At the DFT (r2SCAN) level, Na2Li2B2O5 [P1] (remark: doubtful: it includes the strain energy of another functional's geometry) shows a ΔH_mix relative to Na4B2O5 (C2/c) and Li4B2O5 (C2/c) of 11.25 meV per atom.